Calculated properties

MACE-MPA-0 (machine-learned potential) run on La1 Mn1 Si3 (space group #42) finished: volume per atom = 17.8 Å3/atom
DFT-HSE06 run on Bi1 Br1 Ca4 Te2 (space group #139), at p = 1 GPa finished: volume per atom = 31.5 Å3/atom